We ran PET-OMat-S (machine-learned potential) on TaRh2Zn (I4/mmm) and found that its compression modulus is 212 GPa.
When ScAg2Zn (Fm-3m) is calculated with GGA-PBEsol, the frequency of the lowest Γ-point optical mode (negative values denote imaginary frequencies) is 97.78 1/cm.
We ran r2SCAN+D4 on AlSbSiSe (P3m1) and found that its computed E_g is 1.3 eV.
When La4SnS3 (I4/mmm) is calculated with GGA-PBEsol, the formation energy from the elements is -1.8 eV/atom.
We ran PET-MAD-S 1.6 (machine-learned potential) on HfAu4Al (Cmmm) and found that its cell volume per atom is 18 Å³ per atom.
We ran r2SCAN+rVV10 on BeCd3S2Se2 (R3m) (biaxially strained by -0.5% in the (10-10) plane) and found that its elastic strain energy is 0.340 meV/atom and its average in-plane stress (σ_xx + σ_yy)/2 (tensile > 0) is -0.458 GPa.
When CuPdSn8 (C222) is calculated with LDA, the DOS near E_F (about ±0.2 eV) is 0.397 states/eV per atom.
When MgCdZn2Te4 (R3m) is calculated with r2SCAN+D3(BJ), the reciprocal of the direction-averaged inverse hole effective mass is 0.323 m_e.
We ran HSE on CuAl3Sb2Te2 (P-4m2) and found that its computed minimum direct band gap is 1.680 eV and its reciprocal of the direction-averaged inverse hole effective mass is 0.266 m_e.
When Ga4Al3NAs6 (R3m) is calculated with GGA-PBEsol, the frequency of the lowest Γ-point optical mode (negative values denote imaginary frequencies) is 31.00 1/cm.
We ran AM05 on RbLiTe (P-6m2) and found that its cell volume per atom is 35 Å³ per atom.
We ran HSE on K2PbSnBi2 (P3m1) and found that its cell volume per atom is 40 Å³ per atom.
We ran r²SCAN on Cs3KRb2Au3F3 (Cm) and found that its ρ is 5.474 g/cm3, its ⟨d_NN⟩ is 2.860 Å, its lattice parameter a is 7.397 Å, its b-axis lattice constant is 12.86 Å, its c is 8.371 Å and its lattice parameter β (conventional cell) is 106.8 °.
When Mn3Pb (P4mm) is calculated with MACE-MPA-0 (machine-learned potential) (remark: doubtful), the VRH shear modulus G is 40.65 GPa, the Hill Young's modulus E_H is 100.8 GPa, the highest Γ-point phonon frequency of the simulation cell is 154.6 1/cm, the Poisson's ratio ν_H in the Hill approximation is 0.240, the v_L (polycrystal) is 3.530 km s⁻¹ and the shear sound speed (polycrystalline) is 2.065 km s⁻¹.
We ran GGA-PBEsol on YAgCuIn (F-43m) and found that its frequency of the lowest Γ-point optical mode (negative values denote imaginary frequencies) is 96.31 1/cm, its dimensionless electron–phonon coupling λ_el-ph is 0.381 and its electron mean free path λ (300 K) is 8.217 nm.
When AlGa3P3Sb (P3m1) is calculated with GGA-PBEsol, the cell volume per atom is 22 Å³ per atom.